We ran LC-ωPBE on a Si dangling bond (backed by three O) near the interface of SiO2 on Si0.75Ge0.25(001) strained to Si (3.6 Å into the amorphous SiO2 from interface 2, total charge 0, reaction: Si• + HCl → Si-Cl + H) (remark: one path at one site in one model; the released atom ends up bonded, not free; an end point may not be fully relaxed; not checked against measurements) and found that its initial-state energy relative to the isolated neutral dangling bond and gas-phase HCl is 0.09 eV, its relative energy of the transition state (zero: separated neutral dangling bond and HCl gas molecule) is 0.50 eV, its E_FS − E(DB⁰) − E(HCl, gas) is -1.30 eV and its reaction energy ΔE_r with non-interacting reactants and non-interacting products is -0.38 eV.